Simulation summary

crystal & symmetry & case & method & remark & result \\
\hline
In$_4$Se$_3$S & - & neutral In-site vacancy (site 8 of 8) in a sheet, 32-atom host supercell & PBEsol+D3 & doubtful & electron affinity χ 5.6 eV \\
YAgTeS & Cmm2 & - & LDA & - & electron effective mass m* 0.37 m_e \\